F⁻ attack on SiHF₂-H in water with cleavage of the Si–H bond (3 further explicit waters, etchant at 1 mol/L, associative path) was studied in ωB97M-V/C-PCM//B3LYP-D4 (remark: this method missed its lab check; no saddle was found, so a constrained structure stands in for it), where its activation free energy from the separated reactants to the first transition state (Si–F bond formation) at 25 °C equals 33.5 kJ mol⁻¹.
[Cu(C₂H₃O₂)₂]⁻ in aqueous solution (linear, singlet, ligand bound by 2 carboxyl O; ligand, in any protonation state: acetate) was studied in ωB97M-V/SMD//B3LYP-D4 with no outer waters, where its IAO charge on Cu equals 0.67 e and its mean intrinsic atomic orbital charge per acetate ligand equals -0.83 e.
dissociation of adsorbed SiClCH₃ into SiCH₃* and Cl* on Si-terminated TaSi₂(101̄2) was studied in r2SCAN+rVV10//rev-vdW-DF2 (remark: not checked against measurements), where its reaction energy E_rxn, non-interacting separate adsorbates equals -0.76 eV.
Within transition-state theory on rev-vdW-DF2//r2SCAN+rVV10, MoCl5 adsorbed on a full inhibitor layer of butylphosphonic acid (bound by BuPO3H2 + OH* → PC4H10O3* + H2O; 5.6 per nm²) on Cu₂O(100) with bridging OH at an areal density of 5.6/nm², standing in for copper's native oxide (1.43 nm² cell, gas at 10 Pa) (remark: not checked against measurements; the adsorbed precursor is ionized, so this holds only at about one per cell; with estimated vibrations) is found to have a base-10 logarithm of the equilibrium fractional coverage of the intact adsorbate at 400 °C, without reactions of -8.7.
The etch step (*Si)2(*SiCl)SiCl + Cl(g) → (*Si)(*SiCl)SiCl2 + *Si• (Cl• breaking the Si-Si back bond) on Si(100)-(2×1) slab fully Cl-capped at the dimers, one Cl per dimer atom (1.18 nm² cell) was studied in rev-vdW-DF2//r2SCAN+rVV10 (remark: not checked against measurements; its electronic state is in doubt; other bonds change too; without the halogen atom's spin-orbit coupling), where its energy of the product relative to the separated reactants equals -1.44 eV.
The reaction N-H* + MoCp2H2 → N-MoH(C5H5)2* + H2 (MoCp2H2 = bis(cyclopentadienyl)dihydridomolybdenum) at a full inhibitor layer of acetylacetone (enol) (bound by Hacac + NH2* → C5H7O2* + NH3; 3.4 per nm²), less one molecule per cell, on NH₂/NH-terminated amorphous Si₃N₄ (4.3 NH₂/nm², 4.3 NH/nm²) (1.16 nm² cell, gas at 10 Pa) was studied in transition-state theory on rev-vdW-DF2//r2SCAN+rVV10 (remark: not checked against measurements; a spectator ligand has slipped on or left its metal; an unconfirmed saddle; its edge-sharing tetrahedra may be unusually reactive; one patch of a glass that a learned potential made; the slab has a lower form; with estimated vibrations), where its log10(k/s⁻¹) from the adsorbed state at 250 °C equals -19.4.
The reaction Y* + F* + Sn(acac)2(g) → Y(acac)* + SnF(acac)(g) at a top Y atom (originally bonded to 3 O and 3 F) on fluorinated bixbyite Y2O3(111), with 3.1 F per nm² (1.94 nm² cell) was studied in HSE06-D3(BJ)//r2SCAN+rVV10 (remark: not checked against measurements; a state may be metastable), where its reaction energy of the ligand's uptake equals -0.12 eV.
H at an interstitial site in amorphous In-Ga-Zn oxide (In:Ga:Zn = 1:3:2 at. ratio) (charge -1, as a hydroxyl whose O is bonded to Zn at 1.98 Å, Ga at 2.08 Å, In at 2.21 Å, with the next O 1.47 Å from H) was studied in r2SCAN (remark: a learned potential made the glass; this method's wavenumbers just missed their lab check), where its harmonic O-H stretching frequency equals 2725 1/cm, its O–H bond distance equals 1.016 Å and its net Bader charge of H equals 0.64 e.